Calculated properties

Se9Te3W4 (P1) by HSE06 → calculated E_gap 0.00 eV